Calculated properties

## tetragonal WKRb$_{2}$S$_{4}$ (I$\bar{4}$2m, No. 121)
HSE06 results
remark: doubtful: the cell and its end members may not have kept one structure
mixing enthalpy with respect to I$\bar{4}$3m K$_{3}$WS$_{4}$ and I$\bar{4}$3m Rb$_{3}$WS$_{4}$: 0.507 meV/atom